Calculated properties

P6<sub>3</sub>mc MgTe(10-10) deposited on C2/c MgGeO<sub>3</sub>(110) by r2SCAN+rVV10 => work of separation 0.699 J/m², shortest distance across 1.96 Å, interface dipole 1.10 eV
GaN–a-Al<sub>0.9</sub>Sc<sub>0.1</sub>O<sub>1.5</sub> interface by r2SCAN with hybrid band edges (remark: a learned potential made the glass; this method failed a lab check: barrier for electrons) => electron barrier 2.42 eV